Formula & Space group & System & Method & Remark & γ_surf [J/m2] \\
\hline
Co4 Ir3(11-20) surface & R-3m & t_film = 3.9 Å & DFT (PBEsol) & - & 3.0 \\
Cl6 Na1 Tl2 Y1(11-20) surface & R-3 & t_film = 11.3 Å & DFT (PBEsol) & - & 0.3 \\
Mg2 Sc1 Sn3(100) surface & Cmmm & t_film = 4.5 Å & HSE06 hybrid DFT & doubtful: it includes the strain energy of another functional's geometry & 0.8 \\
TiPt7 & I4/mmm & (100) surface, 9.7 Å film & HSE06 hybrid DFT & doubtful: it includes the strain energy of another functional's geometry & 2.2 \\
Mg5AgIn4 & P4/mmm & (110) surface, 6.9 Å film & DFT-LDA & doubtful: it includes the strain energy of another functional's geometry & 0.9 \\
K1 P2 Rb1 Zn2(11-20) surface & P-3m1 & t_film = 8.1 Å & DFT-LDA & doubtful: it includes the strain energy of another functional's geometry & 0.7 \\
Ni1 Pt3 W1(110) surface & C2/c & t_film = 8.4 Å & DFT (PBEsol) & - & 2.5 \\
Ge1 S3 Sc6 Se2(010) surface & C2/m & t_film = 5.6 Å & PET-OMat-S (machine-learned potential) & - & 0.9 \\
Mg2PbS3 & P-3m1 & (11-20) surface, 9.5 Å film & r2SCAN meta-GGA & - & 0.7 \\
O4 Si1 Zn2(101) surface & I-42m & t_film = 4.0 Å & BEEF-vdW & - & 0.7 \\
Ra2 Sn1(110) surface & Fm-3m & t_film = 9.0 Å & r2SCAN+SOC & - & 0.4 \\
Rb2CdF2Cl2 & I4/mmm & (100) surface, 11.4 Å film & r2SCAN meta-GGA & - & 0.3 \\
Cs1 In1 P2 Zn1(110) surface & C2/m & t_film = 11.9 Å & DFT (PBEsol) & - & 0.5 \\
Ba1 Cu2 Sb2 Se6(010) surface & P-1 & t_film = 13.6 Å & HSE06 hybrid DFT & - & 0.1 \\
N3 Y2 Zr1(10-10) surface & P-3m1 & t_film = 11.6 Å & DFT-LDA & doubtful: it includes the strain energy of another functional's geometry & 2.6 \\
Pd1 Rh2 Sn1(100) surface & I4/mmm & t_film = 4.1 Å & r2SCAN+rVV10 & doubtful: it includes the strain energy of another functional's geometry & 2.0 \\
VNiGa & P63/mmc & (11-20) surface, 8.2 Å film & HSE06 hybrid DFT & doubtful: it includes the strain energy of another functional's geometry & 1.9 \\
Pd1 S1 Sn1(010) surface & Pca2₁ & t_film = 6.1 Å & PET-MAD-S 1.6 (machine-learned potential) & - & 0.9 \\
As1 K1 Li2(100) surface & Pmmn & t_film = 8.9 Å & HSE06 hybrid DFT & - & 0.6 \\
As1 Sc2(001) surface & P4/nmm & t_film = 14.8 Å & PET-OMAD-S (machine-learned potential) & - & 0.9 \\
Co1 Ge1 V1(100) surface & Pnma & t_film = 14.9 Å & HSE06 hybrid DFT & doubtful: it includes the strain energy of another functional's geometry & 2.1 \\
LiO & Pnma & (001) surface, 6.2 Å film & SevenNet-l3i5 (machine-learned potential) & - & 0.6 \\
Br6 Ge1 Tl1 Y1(11-20) surface & P312 & t_film = 14.4 Å & PET-OMat-S (machine-learned potential) & - & 0.1 \\
Pb6S5 & C2/m & (110) surface, 17.6 Å film & DFT (PBEsol) & - & 0.3 \\
CaAu2Si2 & I4/mmm & (100) surface, 10.8 Å film & HSE06 hybrid DFT & doubtful: it includes the strain energy of another functional's geometry & 1.0 \\
Rh1 V7(100) surface & I4/mmm & t_film = 4.2 Å & r2SCAN meta-GGA & - & 2.8 \\
Pt1 Si2 Zr1(001) surface & Cmcm & t_film = 9.8 Å & r2SCAN+SOC & doubtful: it includes the strain energy of another functional's geometry & 1.6 \\
As1 S2 Y3(10-10) surface & P-3m1 & t_film = 3.4 Å & r2SCAN meta-GGA & - & 1.2 \\
Fe1 Ga1 Pt3(100) surface & C2/c & t_film = 6.5 Å & HISS & doubtful: it includes the strain energy of another functional's geometry & 1.5 \\
Au1 Cs1 P1 Rb1(010) surface & Ama2 & t_film = 11.4 Å & DFT (PBEsol) & - & 0.5 \\
Co1 Ge2 Zr2(010) surface & C2/m & t_film = 7.9 Å & SevenNet-0 (machine-learned potential) & - & 1.7 \\
Ga1 N1 Ti2(11-20) surface & R3m & t_film = 4.4 Å & r2SCAN meta-GGA & - & 2.2 \\